DFT results

A hydroxyl's O at interstitial H (charge +1) in amorphous InGaZnO4 was studied in HSE06 on r²SCAN geometries (remark: such values missed their lab check; a learned potential made the glass; some sites aren't minima in HSE06; some sites include a lasting rearrangement of the glass), where its average absolute ¹⁷O quadrupole coupling constant C_Q for the 12 sites where O is bonded to 1 In and 2 Zn equals 5.18 MHz.